Computed values

With r²SCAN, we obtain for strontium thorate (R3c) a lowest principal piezoelectric d coefficient (E ∥ polar axis) of -2.8 pC/N, a maximum thickness-shear electromechanical coupling coefficient k² of 1.9 %, a highest e31,f of a substrate-clamped film of 0.63 C/m2 and a highest thin-film figure of merit for energy harvesting (e31,f²/ε) of 2.6 GPa.

Calculations on HgZn₆O₇ (R3) with r²SCAN yield a lowest principal piezoelectric d coefficient (E ∥ polar axis) of -6.5 pC/N, a maximum thickness-shear electromechanical coupling coefficient k² of 16.6 %, a highest e31,f of a substrate-clamped film of 1.29 C/m2 and a highest thin-film figure of merit for energy harvesting (e31,f²/ε) of 13.9 GPa.